First-principles data

Formula; Symmetry; Case; Functional; Lowest optical phonon frequency at Γ (imaginary shown as negative) [cm-1]
AuCuFe2P2; P-4m2; -; MACE-MPA-0 (machine-learned potential); -100.7
wurtzite InN; P63mc; -; DFT-PBE; 83.70
Li2VNiS4; C2/m; -; SevenNet-0 (machine-learned potential); -25.23
InAl2N3; P3m1; (0001) in-plane biaxial strain of -3%; DFT-PBEsol; 100.0
IrNiSi; F-43m; -; DFT-PBE; 181.1
Ga4Al2PAs5; Cm; -; PET-OMat-S (machine-learned potential); 55.27
nickel monoaluminide; P4/mmm; same cell size and shape as TiAl; EAM (force field); 92.37
iron monophosphide; P63/mmc; -; DFT (LDA); 156.0